{"compound": "Zr2Pd2Cu2GaAl", "space_group": "P-4m2", "method": "DFT (PBEsol)", "V/N [Å^3/atom]": 15}
{"compound": "Bi2SSe2", "space_group": "Pnma, #62", "system": "(010) surface plane, 6.1-Å-thick slab", "method": "r2SCAN+D3(BJ)-ATM", "remark": "doubtful: it includes the strain energy of another functional's geometry", "surface formation energy [J/m²]": 0.5}
{"compound": "Nb7Ru", "space_group": "I4/mmm", "system": "(100) surface, 9.1 Å film", "method": "DFT (PBEsol)", "surface formation energy [J/m²]": 2.5}
{"compound": "germanium-III", "system": "substitutional Se impurity (site 1 of 2), on 1 of 48 sublattice sites", "method": "DFT-LDA", "calculated widest DOS gap near the Fermi level E_F [eV]": 0.217, "calculated HOMO-LUMO energy gap ΔE_HL [eV]": 0.000}